First-principles data

SiW2AlC2 (P63/mmc) by HSE06 → theoretical E_g 0.0 eV
Cd3Zn2Te4Se (Cm), external pressure of 1.5 GPa by revM06 → theoretical E_g 3.0 eV